Simulation summary

## Nb2Bi3LaPbO11Te in P21
r²SCAN, of the electrons alone, at long wavelengths results
refractive index: 2.774
optical birefringence: 0.386

## VLiS2 in P63/mmc
PBEsol+U, on the structure from r²SCAN+rVV10, of the electrons alone, at long wavelengths results
refractive index: 4.184
optical birefringence: 1.997